compound, symmetry, case, theory, result
orthorhombic La₂PdCu₃, #69, -, r2SCAN, net spin moment 0.00 Bohr magnetons per atom
cubic TiBr, #225, no spin, r2SCAN, E_f 0.12 eV/atom
hexagonal Sc₅Si₃, #193, (112̄2) surface, PBEsol, surface formation energy 1.57 J m-2
trigonal Bi₄As₂Se₃, #164, Cd atom occupying a Bi lattice site (Cd_Bi), "the study of a defect (r2SCAN+rVV10, against HSE06's band edges)", "defect formation energy E_f (E_F at midgap, most favorable chemical potentials) 0.62 eV; E_form (lowest-energy defect site, midgap E_F, growth conditions favouring the defect) 0.62 eV"
orthorhombic Zr₂Ge₃, #71, -, r2SCAN, bulk elastic modulus 118 GPa
KGaH4P4O14, P-1, -, r2SCAN+rVV10, modulus of rigidity 27 GPa; elastic modulus (E) 68 GPa
monoclinic Cu₂ZnSiSe₂S₂, #5, Co atom occupying a Cu lattice site (Co_Cu), "the study of a defect (r2SCAN, against HSE06's band edges)", "defect formation energy E_f (E_F at midgap, most favorable chemical potentials) 1.10 eV"
monoclinic TiTa₅C₃, #12, -, r2SCAN, cell volume per atom 13.8 Å³ per atom